Simulation summary

Formula  Space group  System  lab value  Functional  Remark  Result
In2TeS4  I4/m, tetragonal  (121)-oriented surface  -  DFT (r2SCAN)  -  surface energy γ 0.33 J/m2
Tb5Te6  C2/m, monoclinic  (101)-oriented surface  -  r²SCAN+rVV10  -  surface energy γ 0.57 J/m2
La2Cu7Ga3  P2/m, monoclinic  (10-1)-oriented surface  -  DFT (r2SCAN)  -  surface energy γ 1.20 J/m2
pyrochlore La2Hf2O7  Fd-3m, cubic  -  linear thermal expansion coefficient = 8.76 10⁻⁶/K  r²SCAN, quasi-harmonic to first order  -  mean linear thermal expansion coefficient at 300 K from r2SCAN 9.0 ppm/K; mean linear CTE (300–1000 K, r2SCAN) 10.0 ppm/K; r2SCAN Grüneisen parameter γ at 300 K 1.97; constant-volume thermal pressure coefficient at 300 K from the r2SCAN functional 4.65 MPa/K
Pr2SiO4(CN2)  P-1  -  -  DFT (r2SCAN)  4f moments left out  magnetic moment 0.00 μ_B/atom
Ti3Ni4Al2  P-3m1, trigonal  (11-20)-oriented surface, ISPIN = 1  -  DFT (r2SCAN)  -  E_vac − E_F 4.29 eV
ScCuIn2  Cmcm, orthorhombic  -  -  r²SCAN+rVV10  -  crystal density 7.22 g cm⁻³; energy above the convex hull of competing phases 60 meV per atom; cohesive energy 3.75 eV per atom; D(E_F) 0.44 per eV per atom
PNF2  Cmc21  -  -  BSE on r²SCAN  -  linear dichroism in P K-edge XAS 1.43 Mb; BSE depth of the lowest-energy P K-edge XAS peak below the CBM 3.9 eV
CuHgSe2  I-42d, tetragonal  -  -  Boltzmann equation in r²SCAN  without scattering by electrons; metallic, and in good metals electrons carry most of the heat; the lattice part leaves out scattering by electrons, so may be too high  r2SCAN Boltzmann-transport lattice thermal conductivity anisotropy (highest/lowest direction) at 300 K 1.08; smallest principal value of the lattice thermal conductivity tensor at 300 K from the Boltzmann transport equation with r²SCAN 1.49 W/(m K); BTE-calculated mean phonon thermal conductivity κ_ph at 300 K using the r²SCAN functional 1.52 W/(m K); direction-averaged κ_L (r2SCAN, 300 K, 20 nm grains) 0.539 W/(m K)
MgCd3S4  Pmn21  temperature: 300  -  r²SCAN+rVV10  -  r2SCAN BTE lattice thermal conductivity along c at 300 K 6.10 W/(m K)
CuPN2  I-42d, tetragonal  -  -  DFT (r2SCAN)  -  lattice thermal conductivity along the most conductive direction at 300 K (BTE, r2SCAN) 16.97 W/(m K); r2SCAN isotope effect P = (κ_pure − κ_nat)/κ_nat on the lattice thermal conductivity at 300 K 0.31 %
MnAl4  I4/m, tetragonal  -  -  DFT (r2SCAN)  -  inverse absorption coefficient α⁻¹ at 30.4 nm from time-dependent density functional theory 80.1 nm; inverse absorption coefficient α⁻¹ at 58.4 nm from time-dependent density functional theory 69.5 nm; R(30.4 nm) from TDDFT 0.18 %; R(58.4 nm) from TDDFT 4.77 %
Sc4BS3  Cmmm, orthorhombic  -  -  r²SCAN, from the optical spectrum  -  ω_p,intra 3.71 eV
LaPN2  C2/c, monoclinic  -  -  Boltzmann equation in r²SCAN  -  off-diagonal share of the lattice thermal conductivity at 300 K from r2SCAN Boltzmann transport 3.59 %; r2SCAN Boltzmann-transport lattice thermal conductivity anisotropy (highest/lowest direction) at 300 K 1.47; smallest principal value of the lattice thermal conductivity tensor at 300 K from the Boltzmann transport equation with r²SCAN 4.21 W/(m K); average frequency-normalised phonon linewidth at 300 K (Boltzmann transport, r2SCAN) 2.39 %; directionally averaged lattice contribution to the thermal conductivity at 300 K (DFT, r2SCAN) 4.88 W/(m K)
Na3Sr2TaO6  C2/m, monoclinic  -  -  PBE0  without LO-TO splitting  highest optical phonon frequency at Γ 677 cm⁻¹
Sc7Ru2Te2  Imm2, orthorhombic  -  -  DFT (r2SCAN)  -  ΔE_f -0.75 eV per atom